Computed values

* MgHfF₆ [Fm3̄m]: r²SCAN ΔE_f -4.00 eV per atom
* RaAl(BO3)F2 [P-62c]: r²SCAN ΔE_f -3.42 eV per atom
* Gd₂ZrO₅ [P2₁/c]: HSE06 ΔE_f -3.56 eV per atom
* Cd5Te4S [P3m1]: r²SCAN+rVV10 ΔE_f -0.54 eV per atom